Sr$_2$Pd$_4$GeAs$_3$ (space group P$\bar{4}$m2), $\mathrm{V_{Pd}}^{×}$ (site 1 of 3), 30-atom cell; GGA-PBEsol (remark: doubtful: it relaxed to a cell whose proportions differ from the given one's by over 8%); density of states within about 0.4 eV of the Fermi level 0.526 states/eV per atom
Ba$_2$MgAg$_3$Zn$_4$ (space group P$\bar{4}$m2), $\mathrm{Zn_{i}}^{×}$, 30-atom cell, from the pure elements; SOGGA (remark: doubtful: it includes the strain energy of another functional's geometry); defect formation energy 0.19 eV
Co$_3$Cu$_4$Al (space group P3m1); r²SCAN; lattice constant a 2.547 Å; lattice constant c 16.56 Å
Ta$_5$Nb$_2$MoC$_8$ (space group C2/m), $\mathrm{Sc_{Ta}}$ (site 1 of 4), 1 in 10; PET-OMat-S (machine-learned potential); substitution energy -0.92 eV
CoPtNiSi6 (space group P3m1), neutral Pt vacancy, 36-atom cell; r²SCAN; density of states within about 0.4 eV of the Fermi level 0.219 states/eV per atom
Co$_2$AuSn$_4$(0001) surface (space group R$\bar{3}$m), 9.0 Å film; GGA-PBEsol; work function 4.18 eV
VCr$_2$Mn (space group I4/mmm); HSE; density of states within about 0.2 eV of the Fermi level 0.224 states/eV per atom
LaTiO$_3$(001) surface (space group C2/m), 17.5 Å film; DFT-LDA (remark: doubtful: it includes the strain energy of another functional's geometry); surface energy 1.62 J/m2
LiVSe2 (space group R3m), (11-20) surface, 16.8 Å film; HSE; mean distance to the nearest neighbour 2.458 Å; distance between the film's outermost nuclei 16.48 Å; shortest distance between two atoms 2.296 Å
Ba$_4$SbTe$_2$Br (space group I4/mmm), $\mathrm{Te_{Sb}}^{×}$, 40-atom cell; r²SCAN; mean outward shift of the defect site's first shell of neighbours 0.073 Å; largest shift of a host atom 0.076 Å
Ni$_6$AuAg$_3$Sn$_2$ (space group P3m1); r²SCAN (remark: doubtful); density of states within about 0.4 eV of the Fermi level 0.801 states/eV per atom
Au3Cu2 (space group I4/mmm); BEEF-vdW (remark: doubtful: it includes the strain energy of another functional's geometry); energy of formation -0.01 eV/atom
CrRu$_2$ (space group Pnma); N12 (remark: doubtful: it includes the strain energy of another functional's geometry); energy of formation 0.07 eV/atom
Hf$_3$Pt$_2$Se$_{10}$ (space group C2/m), isolated sheet, 2 layers; HSE06+D3; electron affinity 4.52 eV
Y3AgZn2 (space group P4/mmm), (110) surface, 5.0 Å film; r2SCAN+D3(BJ); surface energy 1.35 J/m2
TiNb(101) surface (space group P4/nmm), 11.6 Å film; GGA-PBEsol; density of states within about 0.2 eV of the Fermi level 1.603 states/eV per atom